Calculated properties

Within r²SCAN+rVV10, monoclinic CsAlTe2 (#15) is found to have a shear modulus G of 6 GPa and a Young's modulus of elasticity of 17 GPa. Within r2SCAN meta-GGA, orthorhombic Ti6Fe4GeC6As (#25) is found to have a shear modulus G of 127 GPa and a Young's modulus of elasticity of 312 GPa. LiCa2CuSeS2 (R-3m) was studied in r2SCAN meta-GGA, where its shear modulus G equals 27 GPa and its Young's modulus of elasticity equals 71 GPa. LiZnIn3Bi4 (P-42m) was studied in r²SCAN+rVV10, where its shear modulus G equals 18 GPa and its Young's modulus of elasticity equals 46 GPa. cubic Hf2IrCu (#225) was studied in r2SCAN meta-GGA, where its shear modulus G equals 52 GPa and its Young's modulus of elasticity equals 143 GPa. monoclinic VSCl (#11) was studied in r²SCAN+rVV10, where its shear modulus G equals 27 GPa and its Young's modulus of elasticity equals 64 GPa. Within r2SCAN meta-GGA, hexagonal Hf2VMn3 (#194) is found to have a shear modulus G of 70 GPa and a Young's modulus of elasticity of 166 GPa. Within r²SCAN+rVV10, hexagonal ScBrCl (#186) is found to have a shear modulus G of 17 GPa and a Young's modulus of elasticity of 42 GPa. Within r2SCAN meta-GGA, monoclinic TlAgF4 (#14) is found to have a shear modulus G of 16 GPa and a Young's modulus of elasticity of 44 GPa. orthorhombic WMoO4 (#26) was studied in r²SCAN+U, where its shear modulus G equals 54 GPa and its Young's modulus of elasticity equals 139 GPa. Within r²SCAN+rVV10, Ta2O3 (P4/m) is found to have a shear modulus G of 110 GPa and a Young's modulus of elasticity of 286 GPa. hexagonal Tm2S3 (#189) was studied in r2SCAN meta-GGA, where its shear modulus G equals 31 GPa and its Young's modulus of elasticity equals 64 GPa.